At the PBE+D3(BJ) level, Cs<sub>2</sub>MgCdBr<sub>6</sub> (space group P-3m1) ((1,1) superlattice) (remark: doubtful: it includes the strain energy of another functional's geometry) shows an energy of formation of -1.69 eV/atom. According to PBE+D3(BJ), AlInGa2SbAs3 (space group R3m, No. 160) ((2+2) SL) has a calculated band gap of 0.00 eV. At the PBE+D3(BJ) level, a sheet of Ga<sub>2</sub>TeSe (2L, θ = 0°, Se-over-hollow registry) shows a binding energy of the two layers of 0.297 J/m². At the GGA-PBE level, MnFeW<sub>2</sub>Si<sub>4</sub> (space group Pmc2<sub>1</sub>) ((2,2) superlattice) shows a density of states within about 0.4 eV of the Fermi level of 0.603 states/eV per atom, a spin polarisation near the Fermi level of -4.52 % and a largest spin moment on one atom of 1.328 μB. According to PBE+D3(BJ), a sheet of InGaO<sub>2</sub> (bilayer, 0° twist, O atop O) has a binding energy of the two layers of 0.210 J/m². According to revTPSS, Mn2Ni2SeSTe2 (space group P3m1) (1 + 1 superlattice) (remark: doubtful) has a density of states within about 0.4 eV of the Fermi level of 0.417 states/eV per atom, a spin polarisation near the Fermi level of 39.10 % and a largest spin moment on one atom of 3.915 μB. According to LDA, Ni2In-type MnNiSi has a net moment of 0.67 μB/atom. When MnNiSi (phase not stated) is measured, the saturation moment per atom is 0.837 μB (4.2 K, at 21.6 kOe). At the rVV10 level, a sheet of Bi<sub>2</sub>Te<sub>2</sub>S (bilayer, 0° twist, Te atop Te) shows an electron affinity of 4.64 eV. According to MACE-MPA-0 (machine-learned potential), AgPd (space group P3m1) (4 + 4 superlattice) has a volume of 16.7 Å³/atom. According to LDA, a sheet of Ga<sub>2</sub>SeS (remark: doubtful) has an ionization energy of 6.15 eV. According to GGA-PBEsol, Mg2ZnCdHg2Te6 (space group Pmm2) (1 + 1 superlattice) has a hole mass (harmonic mean over directions) of 0.160 m_e. At the r²SCAN level, Rh2SiGe (space group Pmc21) (1 + 1 superlattice) shows a volume of 14.3 Å³/atom.